## BaPd2Ge (R-3m)
r2SCAN meta-GGA results
mean Bader charge (Ba): 1.28 e
mean Bader charge (Pd): -0.60 e
mean Bader charge (Ge): -0.08 e

## Ce2SrRaO6 (#11)
r2SCAN meta-GGA results
mean Bader charge (Ra): 1.60 e
mean Bader charge (Sr): 1.63 e
mean Bader charge (Ce): 2.32 e
mean Bader charge (O): -1.31 e

## BaMgAu4Zn2 (R-3m)
r2SCAN meta-GGA results
mean Bader charge (Ba): 1.31 e
mean Bader charge (Mg): 1.62 e
mean Bader charge (Au): -0.97 e
mean Bader charge (Zn): 0.46 e

## Cs2BaSnO4 (I-4)
r2SCAN+rVV10 results
mean Bader charge (Cs): 0.83 e
mean Bader charge (Ba): 1.54 e
mean Bader charge (Sn): 2.29 e
mean Bader charge (O): -1.37 e

## MnCuO2 (#12)
r2SCAN+U results
mean Bader charge (Cu): 0.62 e
mean Bader charge (Mn): 1.81 e
mean Bader charge (O): -1.21 e

## Ba5SrPt3 (P2/m)
r2SCAN meta-GGA results
mean Bader charge (Ba): 0.98 e
mean Bader charge (Sr): 0.95 e
mean Bader charge (Pt): -1.94 e

## Nd2(SO4)3 (C2/c)
r2SCAN meta-GGA results
mean Bader charge (Nd): 2.40 e
mean Bader charge (S): 4.12 e
mean Bader charge (O): -1.43 e

## ScY2LaSe6 (#146)
r2SCAN+rVV10 results
mean Bader charge (La): 1.88 e
mean Bader charge (Y): 1.98 e
mean Bader charge (Sc): 1.84 e
mean Bader charge (Se): -1.28 e

## In3TeCl7 (#8)
r2SCAN+rVV10 results
mean Bader charge (In): 1.54 e
mean Bader charge (Te): -0.41 e
mean Bader charge (Cl): -0.60 e

## Ga7Rh2Mg3 (#15)
r2SCAN meta-GGA results
mean Bader charge (Mg): 1.57 e
mean Bader charge (Rh): -1.65 e
mean Bader charge (Ga): -0.20 e

## NiCo (#51)
r2SCAN meta-GGA results
mean Bader charge (Co): 0.15 e
mean Bader charge (Ni): -0.15 e

## LaRhPtSn2 (P4/nmm)
r2SCAN meta-GGA results
mean Bader charge (La): 1.64 e
mean Bader charge (Rh): -0.83 e
mean Bader charge (Pt): -1.55 e
mean Bader charge (Sn): 0.37 e

## In2HgK2I6 (#2)
r2SCAN+rVV10 results
mean Bader charge (K): 0.85 e
mean Bader charge (Hg): -0.05 e
mean Bader charge (In): 0.91 e
mean Bader charge (I): -0.58 e

## AlZn3Au4Ba2 (#115)
r2SCAN meta-GGA results
mean Bader charge (Ba): 1.32 e
mean Bader charge (Au): -1.22 e
mean Bader charge (Zn): 0.30 e
mean Bader charge (Al): 1.35 e

## C15H11BrO (#2)
r2SCAN+rVV10 results
mean Bader charge (C): 0.03 e
mean Bader charge (H): 0.07 e
mean Bader charge (O): -1.19 e
mean Bader charge (Br): -0.11 e

## Y2PtSb (Amm2)
r2SCAN+rVV10 results
mean Bader charge (Y): 1.72 e
mean Bader charge (Pt): -1.98 e
mean Bader charge (Sb): -1.47 e